Computed values

gas-phase ion-pair dissociation e⁻ + CoCl<sub>3</sub> → CoCl<sub>2</sub>⁺ + Cl⁻ + e⁻ | r2SCAN-D4//ωB97X-D3(BJ) (remark: not checked against measurements) | thermochemical onset at 0 K: 8.92 eV
electron-attachment-induced fragmentation of vapor-phase WOF into WF⁻ and neutral O | PBE0-D3(BJ)//ωB97X-D3(BJ) (remark: not checked against measurements) | thermochemical onset at 0 K: 6.50 eV
the gas-phase dissociative electron attachment e⁻ + Mo(NtBu)Me2 → MoMe2 + NtBu⁻ | PBE0-D3(BJ)//ωB97X-D3(BJ) (remark: not checked against measurements) | thermochemical onset at 0 K: 4.12 eV
gas-phase dissociative ionization e⁻ + SnMeI → SnMe + I⁺ + 2 e⁻ | r2SCAN-D4//ωB97X-D3(BJ) (remark: not checked against measurements) | thermochemical onset at 0 K: 13.22 eV
gas-phase dissociative ionization e⁻ + BMe2(OMe) → BMe(OMe) + CH3⁺ + 2 e⁻ | B2GP-PLYP-D3(BJ)//ωB97X-D3(BJ) (remark: not checked against measurements) | thermochemical onset at 0 K: 14.03 eV
electron-attachment-induced fragmentation of vapor-phase TiF<sub>3</sub>Cl into TiF<sub>3</sub>⁻ and neutral Cl | ωB97M-V//ωB97X-D3(BJ) (remark: not checked against measurements) | thermochemical onset at 0 K: 2.83 eV
the gas-phase dissociative ionization e⁻ + InMe2(O2CH) → InMe(O2CH) + CH3⁺ + 2 e⁻ | PBE0-D3(BJ)//ωB97X-D3(BJ) (remark: not checked against measurements) | thermochemical onset at 0 K: 12.67 eV
gas-phase ion-pair dissociation e⁻ + InO(OH) → In(OH)⁺ + O⁻ + e⁻ | r2SCAN-D4//ωB97X-D3(BJ) (remark: not checked against measurements) | thermochemical onset at 0 K: 10.00 eV
gas-phase ion-pair formation e⁻ + SnMe2(OMe)2 → SnMe2(OMe)⁺ + OCH3⁻ + e⁻ | ωB97M-V//ωB97X-D3(BJ) (remark: not checked against measurements) | thermochemical onset at 0 K: 8.48 eV
gas-phase ion-pair formation e⁻ + Hf(SiMe3)Cl3 → HfCl3⁻ + SiMe3⁺ + e⁻ | ωB97M-V//ωB97X-D3(BJ) (remark: not checked against measurements) | thermochemical onset at 0 K: 7.46 eV
neutral loss of SiH<sub>3</sub> on electron ionization of gaseous Ta(SiH<sub>3</sub>)Cl<sub>4</sub> (products: TaCl<sub>4</sub>⁺ + SiH<sub>3</sub> + 2 e⁻) | B2GP-PLYP-D3(BJ)//ωB97X-D3(BJ) (remark: not checked against measurements) | thermochemical onset at 0 K: 9.07 eV
gas-phase dissociative electron attachment e⁻ + AlMe(SiMe3) → Al(SiMe3) + CH3⁻ | B2GP-PLYP-D3(BJ)//ωB97X-D3(BJ) (remark: not checked against measurements) | thermochemical onset at 0 K: 2.23 eV